DFT-r2SCAN predicts that AuTeO4 in P21/c has an average QTAIM charge of Au of 1.05 e, an average QTAIM charge of Te of 3.38 e and an average QTAIM charge of O of -1.11 e. r2SCAN+rVV10 gives Ba$_{6}$PS$_{2}$I$_{3}$ in C2/m, #12 an average QTAIM charge of Ba of 1.30 e, an average QTAIM charge of P of -1.99 e, an average QTAIM charge of S of -1.56 e and an average QTAIM charge of I of -0.89 e. DFT-r2SCAN gives MgPd12Pt3 in P4/mmm an average QTAIM charge of Mg of 1.62 e, an average QTAIM charge of Pd of -0.08 e and an average QTAIM charge of Pt of -0.22 e. DFT-r2SCAN predicts that YHfAu$_{4}$ in P4/mmm, #123 has an average QTAIM charge of Y of 1.80 e, an average QTAIM charge of Hf of 1.90 e and an average QTAIM charge of Au of -0.92 e. DFT-r2SCAN predicts that orthorhombic CsF<sub>4</sub>Sc in Cmcm, orthorhombic has an average QTAIM charge of Cs of 0.93 e, an average QTAIM charge of Sc of 2.26 e and an average QTAIM charge of F of -0.80 e. r2SCAN+rVV10 predicts that Tl3YbS3 in P21/m has an average QTAIM charge of Tl of 0.53 e, an average QTAIM charge of Yb of 1.84 e and an average QTAIM charge of S of -1.14 e. DFT-r2SCAN predicts that Rb$_{4}$YAc$_{3}$O$_{8}$ in R$\bar{3}$m, #166 has an average QTAIM charge of Rb of 0.80 e, an average QTAIM charge of Y of 2.19 e, an average QTAIM charge of Ac of 2.16 e and an average QTAIM charge of O of -1.49 e. DFT-r2SCAN predicts that Ti$_{6}$CP$_{2}$ in P$\bar{6}$2m, #189 has an average QTAIM charge of Ti of 1.04 e, an average QTAIM charge of C of -2.09 e and an average QTAIM charge of P of -2.08 e. DFT-r2SCAN gives RuSi$_{2}$ in Cmce, #64 an average QTAIM charge of Ru of -1.00 e and an average QTAIM charge of Si of 0.50 e. r2SCAN+U gives Na2Ni3F8 in C2/m an average QTAIM charge of Na of 0.91 e, an average QTAIM charge of Ni of 1.47 e and an average QTAIM charge of F of -0.78 e. DFT-r2SCAN predicts that AgAu6Al in P4/mmm has an average QTAIM charge of Ag of 0.26 e, an average QTAIM charge of Au of -0.33 e and an average QTAIM charge of Al of 1.72 e. DFT-r2SCAN predicts that YRh$_{4}$Bi in F$\bar{4}$3m, #216 has an average QTAIM charge of Y of 1.72 e, an average QTAIM charge of Rh of -0.52 e and an average QTAIM charge of Bi of 0.36 e. r2SCAN+rVV10 predicts that BaCa2SnBr8 in P2/m has an average QTAIM charge of Ba of 1.57 e, an average QTAIM charge of Ca of 1.58 e, an average QTAIM charge of Sn of 1.23 e and an average QTAIM charge of Br of -0.74 e. r2SCAN+rVV10 gives KGe5Br11 in C2/m an average QTAIM charge of K of 0.88 e, an average QTAIM charge of Ge of 1.01 e and an average QTAIM charge of Br of -0.54 e. DFT-r2SCAN predicts that Ca$_{3}$ScNi$_{8}$ in R3m, #160 has an average QTAIM charge of Ca of 1.24 e, an average QTAIM charge of Sc of 1.51 e and an average QTAIM charge of Ni of -0.65 e. r2SCAN+rVV10 predicts that Ce$_{2}$(C$_{3}$H$_{2}$O$_{6}$)$_{3}$·6H$_{2}$O in R32, #155 has an average QTAIM charge of Ce of 2.32 e, an average QTAIM charge of H of 0.65 e, an average QTAIM charge of C of 1.55 e and an average QTAIM charge of O of -1.26 e.